| Formula | Symmetry | Functional | Volume per atom [Å³ per atom] |
|---|---|---|---|
| monoclinic Ca2 O6 Os1 Y1 | P2_1/c | r2SCAN meta-GGA | 12.8 |
| tetragonal Eu1 N2 Sr1 Zn1 | I4mm | r2SCAN meta-GGA | 18.0 |
| RaHBr | P4/nmm | r²SCAN+rVV10 | 27.1 |
| rhombohedral Ba1 Te2 Tl2 | R-3m | r²SCAN+rVV10 | 38.2 |
| monoclinic As1 Ba6 Bi1 Sb2 | P2_1/c | r²SCAN+rVV10 | 46.1 |
| orthorhombic B2 Ir2 La1 Rh1 | Cmmm | r2SCAN meta-GGA | 13.8 |
| tetragonal Cs1 F1 K2 Te1 | P4/mmm | r²SCAN+rVV10 | 32.4 |
| TiPdPtZn | I-4m2 | r2SCAN meta-GGA | 14.6 |